Within r²SCAN+rVV10, BaBeO2 (Cmce) is found to have a G of 39 GPa and an E of 104 GPa. Al2 Ge1 Mn2 (P4/nmm) was studied in DFT (r2SCAN), where its G equals 67 GPa and its E equals 161 GPa. Ba4 Bi4 Hf1 K4 O24 Sn3 (I4mm) was studied in DFT (r2SCAN), where its G equals 87 GPa and its E equals 214 GPa. Within DFT (r2SCAN), K2 Li1 O24 Si8 Ti4 (P-1) is found to have a G of 32 GPa and an E of 85 GPa. Al11 H2 K1 O18 (R-3m) was studied in DFT (r2SCAN), where its G equals 66 GPa and its E equals 170 GPa. Within DFT (r2SCAN), Al6 Ca1 Li2 N8 Sr1 (P42/m) is found to have a G of 94 GPa and an E of 231 GPa. La4 Mn3 O12 (C2/m) was studied in DFT (r2SCAN), where its G equals 63 GPa and its E equals 167 GPa. Within r²SCAN+U+rVV10, CuSiO3 (copper metasilicate) (P63/m) is found to have a G of 24 GPa and an E of 61 GPa.